Relaxed structures from a DFT study of Si on Sb's site next to Te on Sb's site in GaSb (F-43m)

They can include metastable forms, forms that only their symmetry keeps from distorting, and reference structures, such as a clean host or a free molecule. Many lattices were held, and may come from another functional. Learned potentials proposed many of the starting structures, and made any amorphous part.

A supercell with the defect (32 Ga, 30 Sb, 1 Si and 1 Te atoms), relaxed in r2SCAN:
64
Lattice="0.0002 0 -12.2639 12.2651 0 -0.0002 0 -12.2653 0" pbc="T T T"
Ga 6.113 -12.249 -12.261
Ga 9.216 -9.215 -12.26
Ga 12.249 -6.112 -12.262
Ga 6.176 -6.176 -12.222
Sb 1.512 -10.756 -10.762
Sb 1.535 -4.572 -10.757
Sb 4.572 -1.535 -10.757
Sb 10.756 -1.512 -10.763
Sb 7.665 -10.735 -10.73
Sb 4.577 -7.669 -10.726
Sb 10.734 -7.665 -10.73
Sb 7.668 -4.577 -10.726
Ga 3.056 -12.253 -9.21
Ga 0.002 -9.21 -9.207
Ga 6.135 -9.199 -9.197
Ga 3.051 -6.108 -9.205
Ga 9.199 -6.135 -9.197
Ga 6.108 -3.051 -9.205
Ga 12.253 -3.056 -9.211
Ga 9.211 -0.002 -9.207
Sb 4.593 -10.731 -7.663
Sb 10.735 -10.736 -7.662
Sb 1.529 -7.661 -7.667
Sb 7.666 -7.667 -7.663
Sb 4.592 -4.592 -7.666
Sb 10.731 -4.593 -7.663
Sb 1.522 -1.522 -7.67
Sb 7.661 -1.53 -7.667
Ga 12.26 -12.26 -6.112
Ga 3.051 -9.206 -6.123
Ga 9.2 -9.2 -6.131
Ga 0.001 -6.122 -6.119
Ga 6.127 -6.127 -6.144
Ga 3.057 -3.057 -6.139
Ga 9.206 -3.051 -6.123
Ga 6.122 -0.001 -6.12
Sb 1.551 -10.757 -4.57
Sb 7.668 -10.736 -4.594
Sb 4.612 -7.672 -4.602
Sb 10.736 -7.668 -4.594
Sb 7.671 -4.613 -4.602
Sb 1.503 -4.537 -4.579
Sb 10.756 -1.551 -4.57
Sb 4.537 -1.503 -4.58
Ga 9.214 -12.263 -3.067
Ga 6.116 -9.223 -3.059
Ga 12.262 -9.214 -3.067
Ga 3.001 -6.168 -3.132
Ga 9.224 -6.116 -3.059
Ga 6.168 -3.001 -3.132
Ga 0.108 -2.935 -2.94
Ga 2.936 -0.106 -2.939
Si 1.507 -1.507 -1.569
Sb 4.563 -10.761 -1.548
Sb 10.765 -10.765 -1.509
Sb 1.524 -7.667 -1.515
Sb 7.678 -7.678 -1.55
Te 4.578 -4.578 -1.522
Sb 10.761 -4.563 -1.549
Sb 7.666 -1.524 -1.516
Ga 2.858 -2.858 -0.074
Ga 0.125 -0.124 -0.113
Ga 3.064 -9.218 -0.002
Ga 9.217 -3.064 -0.003

A supercell with the defect (32 Ga, 30 Sb, 1 Si and 1 Te atoms), relaxed in HSE06:
64
Lattice="0.0002 0 -12.2639 12.2651 0 -0.0002 0 -12.2653 0" pbc="T T T"
Ga 6.114 -12.25 -12.261
Ga 9.216 -9.216 -12.26
Ga 12.25 -6.114 -12.261
Ga 6.176 -6.176 -12.223
Sb 1.511 -10.755 -10.763
Sb 1.534 -4.574 -10.755
Sb 4.573 -1.534 -10.755
Sb 10.755 -1.511 -10.763
Sb 7.665 -10.733 -10.73
Sb 4.577 -7.668 -10.727
Sb 10.733 -7.665 -10.73
Sb 7.667 -4.577 -10.728
Ga 3.056 -12.252 -9.21
Ga 0.002 -9.211 -9.208
Ga 6.135 -9.198 -9.196
Ga 3.052 -6.109 -9.204
Ga 9.198 -6.134 -9.196
Ga 6.109 -3.052 -9.204
Ga 12.252 -3.055 -9.21
Ga 9.211 -0.002 -9.208
Sb 4.592 -10.73 -7.663
Sb 10.734 -10.734 -7.662
Sb 1.529 -7.661 -7.668
Sb 7.665 -7.665 -7.663
Sb 4.592 -4.592 -7.666
Sb 10.73 -4.593 -7.663
Sb 1.521 -1.521 -7.671
Sb 7.661 -1.529 -7.668
Ga 12.26 -12.26 -6.113
Ga 3.05 -9.206 -6.123
Ga 9.2 -9.2 -6.131
Ga 0.001 -6.123 -6.121
Ga 6.127 -6.127 -6.142
Ga 3.057 -3.057 -6.139
Ga 9.206 -3.05 -6.123
Ga 6.123 -0.001 -6.121
Sb 1.55 -10.756 -4.571
Sb 7.667 -10.736 -4.595
Sb 4.612 -7.672 -4.601
Sb 10.735 -7.667 -4.595
Sb 7.671 -4.612 -4.601
Sb 1.504 -4.54 -4.581
Sb 10.756 -1.551 -4.571
Sb 4.539 -1.503 -4.581
Ga 9.215 -12.262 -3.067
Ga 6.117 -9.224 -3.058
Ga 12.262 -9.215 -3.067
Ga 3.002 -6.168 -3.13
Ga 9.224 -6.117 -3.058
Ga 6.169 -3.002 -3.13
Ga 0.105 -2.94 -2.943
Ga 2.941 -0.105 -2.943
Si 1.509 -1.509 -1.571
Sb 4.564 -10.76 -1.549
Sb 10.763 -10.764 -1.509
Sb 1.524 -7.667 -1.516
Sb 7.677 -7.677 -1.55
Te 4.577 -4.577 -1.521
Sb 10.76 -4.564 -1.549
Sb 7.667 -1.524 -1.516
Ga 2.86 -2.86 -0.065
Ga 0.124 -0.124 -0.113
Ga 3.064 -9.219 -0.002
Ga 9.219 -3.064 -0.002

A supercell with the defect (32 Ga, 30 Sb, 1 Si and 1 Te atoms), relaxed in PBEsol:
64
Lattice="0.0002 0 -12.2639 12.2651 0 -0.0002 0 -12.2653 0" pbc="T T T"
Ga 6.114 -12.25 -12.259
Ga 9.217 -9.217 -12.258
Ga 12.25 -6.114 -12.26
Ga 6.174 -6.175 -12.225
Sb 1.51 -10.756 -10.766
Sb 1.535 -4.57 -10.758
Sb 4.57 -1.535 -10.758
Sb 10.755 -1.51 -10.766
Sb 7.665 -10.734 -10.728
Sb 4.575 -7.668 -10.727
Sb 10.734 -7.665 -10.729
Sb 7.668 -4.575 -10.727
Ga 3.056 -12.251 -9.212
Ga 0.002 -9.212 -9.207
Ga 6.135 -9.198 -9.196
Ga 3.051 -6.107 -9.205
Ga 9.198 -6.134 -9.196
Ga 6.107 -3.05 -9.206
Ga 12.252 -3.055 -9.213
Ga 9.212 -0.002 -9.207
Sb 4.591 -10.73 -7.663
Sb 10.736 -10.736 -7.661
Sb 1.528 -7.661 -7.668
Sb 7.666 -7.666 -7.662
Sb 4.591 -4.591 -7.665
Sb 10.73 -4.592 -7.663
Sb 1.518 -1.519 -7.674
Sb 7.66 -1.529 -7.669
Ga 12.261 -12.261 -6.109
Ga 3.05 -9.204 -6.122
Ga 9.201 -9.201 -6.13
Ga 0.001 -6.123 -6.119
Ga 6.128 -6.127 -6.142
Ga 3.054 -3.054 -6.143
Ga 9.204 -3.05 -6.123
Ga 6.123 -0.001 -6.12
Sb 1.553 -10.757 -4.569
Sb 7.669 -10.737 -4.593
Sb 4.613 -7.673 -4.6
Sb 10.737 -7.669 -4.593
Sb 7.672 -4.613 -4.601
Sb 1.501 -4.535 -4.582
Sb 10.757 -1.554 -4.569
Sb 4.534 -1.501 -4.582
Ga 9.217 -12.264 -3.065
Ga -0.001 -9.216 -3.065
Ga 6.117 -9.225 -3.058
Ga 3.003 -6.164 -3.13
Ga 9.225 -6.117 -3.057
Ga 6.165 -3.002 -3.131
Ga 0.107 -2.939 -2.941
Ga 2.939 -0.107 -2.94
Si 1.506 -1.507 -1.574
Sb 4.563 -10.763 -1.549
Sb 10.767 -10.767 -1.505
Sb 1.523 -7.666 -1.515
Sb 7.679 -7.679 -1.55
Te 4.577 -4.576 -1.52
Sb 10.762 -4.563 -1.549
Sb 7.666 -1.523 -1.516
Ga 2.86 -2.859 -0.076
Ga 0.128 -0.128 -0.111
Ga 3.064 -9.219 -0.003
Ga 9.219 -3.064 -0.004

A supercell with the defect (32 Ga, 30 Sb, 1 Si and 1 Te atoms), relaxed in RPBE:
64
Lattice="0.0002 0 -12.2639 12.2651 0 -0.0002 0 -12.2653 0" pbc="T T T"
Ga 6.114 -12.25 -12.259
Ga 9.217 -9.217 -12.259
Ga 12.25 -6.113 -12.259
Ga 6.174 -6.174 -12.225
Sb 1.507 -10.757 -10.767
Sb 1.539 -4.57 -10.76
Sb 4.569 -1.539 -10.761
Sb 10.756 -1.508 -10.767
Sb 7.665 -10.733 -10.728
Sb 4.574 -7.668 -10.726
Sb 10.733 -7.665 -10.728
Sb 7.668 -4.574 -10.727
Ga 3.057 -12.251 -9.214
Ga 0.002 -9.212 -9.207
Ga 6.134 -9.196 -9.196
Ga 3.05 -6.106 -9.205
Ga 9.196 -6.133 -9.196
Ga 12.251 -3.056 -9.215
Ga 6.106 -3.05 -9.206
Ga 9.213 -0.002 -9.207
Sb 4.592 -10.73 -7.663
Sb 10.736 -10.736 -7.66
Sb 1.529 -7.661 -7.668
Sb 7.666 -7.666 -7.661
Sb 4.592 -4.592 -7.664
Sb 10.73 -4.592 -7.663
Sb 1.518 -1.518 -7.675
Sb 7.66 -1.529 -7.668
Ga 12.261 -12.261 -6.107
Ga 3.051 -9.203 -6.122
Ga 9.2 -9.2 -6.13
Ga 0.001 -6.122 -6.118
Ga 6.127 -6.127 -6.141
Ga 3.054 -3.053 -6.144
Ga 9.203 -3.051 -6.123
Ga 6.122 -0.001 -6.118
Sb 1.556 -10.758 -4.568
Sb 7.67 -10.738 -4.593
Sb 4.614 -7.671 -4.599
Sb 10.737 -7.67 -4.593
Sb 7.671 -4.614 -4.599
Sb 1.499 -4.532 -4.581
Sb 10.757 -1.557 -4.568
Sb 4.532 -1.499 -4.581
Ga 9.218 -12.264 -3.064
Ga -0.001 -9.217 -3.064
Ga 6.117 -9.226 -3.058
Ga 3.002 -6.162 -3.13
Ga 9.226 -6.117 -3.057
Ga 6.163 -3.001 -3.131
Ga 0.11 -2.936 -2.937
Ga 2.936 -0.11 -2.937
Sb 4.563 -10.764 -1.551
Sb 7.679 -7.68 -1.55
Sb 10.764 -4.563 -1.551
Si 1.508 -1.508 -1.575
Sb 10.769 -10.769 -1.502
Sb 1.524 -7.666 -1.514
Te 4.575 -4.575 -1.518
Sb 7.666 -1.524 -1.514
Ga 2.858 -2.857 -0.082
Ga 0.133 -0.133 -0.116
Ga 3.065 -9.22 -0.003
Ga 9.22 -3.065 -0.004
